bare Cu(111), reaction HfCp(NMe2)3 → C11H22HfN3* + H* (by C-H scission; HfCp(NMe2)3 = (cyclopentadienyl)tris(dimethylamido)hafnium) at a full inhibitor layer of 1,3-dimethylimidazol-2-ylidene (bound by IMe → C5H7N2* + ½ H2; 3.4 per nm²), less one molecule per cell,, 1.48 nm² cell by optB88-vdW//r²SCAN+rVV10 (remark: not checked against measurements; a product has no bond to the surface, and might desorb; the inhibitors move aside, over an unknown barrier) => ΔE_rxn (separated reactants → adsorbed products) 0.34 eV